DFT results

Formula	Space group	Method	Result
ReAsTe	Pmn2₁, no. 31	r²SCAN	average volume per atom 20.1 Å^3/atom
SrHgSn	P6₃mc, no. 186	r2SCANh	ρ_calc 7.79 g/cm^3